Simulation summary

Cr2Ba3S6 [R-3c, no. 167], neutral vacancy on the chromium sublattice (site 2 of 2), supercell of 44 atoms by DFT-r2SCAN (remark: not the ground state) => total spin moment m_s of the cell 18 Bohr magnetons, max. atomic spin moment m_s 2.878 Bohr magnetons
AgSrBaSb [F-43m, no. 216] by B3LYP => calculated largest energy gap near the Fermi level 1.057 eV, calculated HOMO-LUMO gap 1.057 eV